First-principles data

[DFT (r2SCAN)] GeTiO3 in P4mm (remark: doubtful): conduction-band effective mass = 1.29 m_e
[DFT (r2SCAN)] trigonal CaBi2O6 in P-31m, (10-10) biaxial strain, ε_∥ = +1%, ε_⊥ = 0: conduction-band effective mass = 0.37 m_e
[HISS] hexagonal silver hydrogen difluoride in P6_3/mmc, (0001) in-plane biaxial strain of +0.8%: conduction-band effective mass = 0.61 m_e
[DFT (r2SCAN)] tetragonal V4Co5Sb5 in I-4, (100) in-plane biaxial strain of -1% (remark: doubtful): conduction-band effective mass = 1.13 m_e
[optB88-vdW] orthorhombic C5BCl2MnO5 in Fdd2, 1 GPa: conduction-band effective mass = 1.93 m_e
[DFT (r2SCAN)] orthorhombic B6NP5 in Pmm2, (001) biaxial strain, ε_∥ = +3%, ε_⊥ = 0: conduction-band effective mass = 0.37 m_e
[DFT (PBEsol)] HfMnO4 in P21/c (remark: doubtful): conduction-band effective mass = 0.68 m_e
[DFT (r2SCAN)] monoclinic Na2ScPSe2S2 in P2/m: conduction-band effective mass = 0.28 m_e
[DFT (r2SCAN)] orthorhombic silver(I) dicyanamide in Pnma, (001) in-plane biaxial strain of +1.5%: conduction-band effective mass = 0.71 m_e
[DFT (PBEsol)] monoclinic Y3Lu3Ta2O14 in C2: conduction-band effective mass = 1.19 m_e
[DFT-LDA] rhombohedral SrSc2HfO6 in R-3 (remark: doubtful): conduction-band effective mass = 1.53 m_e
[DFT-LDA] RuO4 in C2/c: conduction-band effective mass = 2.70 m_e